GGA-PBE run on tetragonal cobalt aluminide (CoAl) [P4/mmm], Zn_Al, under -0.5% of biaxial strain in the (001) plane, 1 in 16 finished: substitution energy = 1.09 eV